Calculated properties

monoclinic ZrO2, O interstitial, total magnetic moment 0 μB for q = 0 and 1 μB for q = -1 | HISS (remark: a lower electronic state was found; one charge is never the lowest (negative U); one vibration describes it poorly; the host also self-traps holes; such barriers missed their lab check, and real ones can be far lower) | classical capture barrier from the configuration-coordinate curves (hole capture at charge -1): 0.00 eV
monoclinic HfO2, F substituting for O adjacent to Ti substituting for Hf, at the O site with 3 Hf neighbors (average distance 2.08 Å), spin moment 1 μB in the 0 charge state and 2 μB in the -1 charge state | HISS (remark: from an extrapolated curve; such barriers missed their lab check, and real ones can be far lower) | classical capture barrier from the configuration-coordinate curves (electron capture at charge 0): 0.00 eV
4H-SiC, Mg substituting for Si adjacent to Ti substituting for Si, both on k sites of Si, spin moment 1 μB in charge state -1 and 0 μB in charge state -2 | r²SCAN (remark: from an extrapolated curve; such barriers missed their lab check, and real ones can be far lower) | classical capture barrier from the configuration-coordinate curves (hole capture at charge -2): 0.61 eV
wurtzite GaN (P6_3mc, hexagonal), Li substituting for Ga adjacent to F in an interstitial position, total magnetic moment 1 μB for q = -2 and 0 μB for q = -3 | r²SCAN (remark: the pair isn't bound at some charges; the carrier changes its orbital on the way; such barriers missed their lab check, and real ones can be far lower) | classical capture barrier from the configuration-coordinate curves (electron capture at charge -2): 0.06 eV | Marcus capture barrier (electron capture at charge -2): 0.03 eV | Marcus capture barrier (hole capture at charge -3): 0.29 eV
diamond cubic Si (Fd-3m, cubic), substitutional Bi adjacent to substitutional Te, total magnetic moment 0 μB for q = +1 and 1 μB for q = 0 | r²SCAN (remark: it has rearranged away from the named sites; depends on the cell's size; from an extrapolated curve; such barriers missed their lab check, and real ones can be far lower) | classical capture barrier from the configuration-coordinate curves (electron capture at charge +1): 0.02 eV
ordered Hf0.5Zr0.5O2 (Pc, monoclinic), Ti substituting for Hf, total magnetic moment 0 μB for q = 0 and 1 μB for q = -1 | r²SCAN (remark: the host also self-traps holes; such barriers missed their lab check, and real ones can be far lower) | classical capture barrier from the configuration-coordinate curves (hole capture at charge -1): 1.86 eV | Marcus capture barrier (hole capture at charge -1): 1.53 eV
alpha-Al2O3 (R-3c, rhombohedral), Pt in an interstitial position, M_tot = 1 μ_B at q = -1, M_tot = 0 μ_B at q = -2, metastable state at q = -2 | DD-r²SCAN (remark: one charge is never the lowest (negative U); such barriers missed their lab check, and real ones can be far lower) | classical capture barrier from the configuration-coordinate curves (electron capture at charge -1): 0.56 eV | Marcus capture barrier (electron capture at charge -1): 0.29 eV
α-quartz SiO2 (P3221), N on O's site next to interstitial F, net spin 1 μB at charge -1 and 0 μB at charge -2 | DD-r²SCAN (remark: it has rearranged away from the named sites; the pair isn't bound at some charges; one vibration describes it poorly; such barriers missed their lab check, and real ones can be far lower) | classical capture barrier from the configuration-coordinate curves (electron capture at charge -1): 0.87 eV | Marcus capture barrier (electron capture at charge -1): 0.40 eV